Simulation summary

Compound  Case  Method  Remark  Result
splitting of Co(CH2CHCH2)(CO)* into Co(CH2CHCH2)* + CO* on the mixed cobalt/silicon-terminated CoSi2(110) surface  -  rev-vdW-DF2  this method puts whole depositions too far uphill  reaction energy with each species adsorbed separately -1.06 eV
reaction Ta(NH3)Cp2* → TaCp2* + NH3* on N-terminated ε-TaN(10-11)  -  r2SCAN+rVV10//rev-vdW-DF2  this method puts whole depositions too far uphill  reaction energy with each species adsorbed separately -1.20 eV
the reaction Si(CH3)2(N(C(CH3)(NCH(CH3)2))(CH(CH3)2))* → iPr-amd* + Si(CH3)2* on Co(0001)  iPr-amd: N,N'-diisopropylacetamidinate  RPBE//rev-vdW-DF2  not checked against measurements  reaction energy with each species adsorbed separately -0.54 eV
AlClI2(a) → AlI2(a) + Cl(a) on the Al-terminated (100) face of NiAl  -  RPBE//rev-vdW-DF2  this method puts whole depositions too far uphill; an adsorbate has partly split  reaction energy with each species adsorbed separately 0.05 eV
reaction Al(N(CH3)2)2Br* → Al(N(CH3)2)Br* + N(CH3)2* on Al-terminated D023-ZrAl3(110)  -  optB88-vdW//rev-vdW-DF2  this method puts whole depositions too far uphill  reaction energy with each species adsorbed separately -0.29 eV
OH-covered a-SiO2 with 4.1 OH nm⁻²  reaction O-H* + O-SiF3* → (O)2SiF2* + HF (later ligand exchange; following O-H* + SiF4 → O-SiF3* + HF; the grafted Si is bonded to one O of the surface), lateral cell area of 1.45 nm²  HSE06-D3(BJ)//r2SCAN+rVV10  not checked against measurements; one patch of a glass that a learned potential made  reaction energy including product desorption 0.74 eV; ΔE_rxn (adsorbed products, before desorption) 0.40 eV; energy needed to release the adsorbed product into the gas phase 0.34 eV
hydroxylated hexagonal La2O3(0001) surface with 10.0 OH/nm²  reaction O-H* + WF6 → O-WF5* + HF (first ligand exchange), lateral cell area of 1.20 nm²  rev-vdW-DF2//r2SCAN+rVV10  not checked against measurements; other bonds change too  E(separated products) − E(separated reactants) -2.13 eV; energy of reaction from isolated reactants to adsorbed products, before any product desorbs -2.70 eV; energy needed to release the adsorbed product into the gas phase 0.57 eV
reaction HfCpNCl2* → HfNCl2* + (Cp)* on Hf/N-terminated HfN(100)  -  optB88-vdW//rev-vdW-DF2  this method puts whole depositions too far uphill  reaction energy with each species adsorbed separately -0.20 eV